First-principles data

r2SCAN run on low-density amorphous InGaZnO₄ (4.75 g/cm³), Ga atom (neighbours O at 1.79, 1.82, 1.83 and 1.85 Å; nearest metal Ga at 2.91 Å; 4.41 Å from the defect) at an O vacancy holding one H (charge 0; as H on metal; the missing O was bonded to 2 In and 1 Ga; nearest metals Ga at 1.8 Å, In at 2.3 Å, Zn at 2.9 Å, In at 3.0 Å and Ga at 3.1 Å) (remark: a learned potential made the glass; this form is never the stable one in HSE06) finished: atomic s spin population ρs in the PAW sphere = 0.004 electrons, p-orbital spin population in the atom's PAW sphere = 0.005 electrons, d-projected spin population within the atomic PAW sphere = 0.001 electrons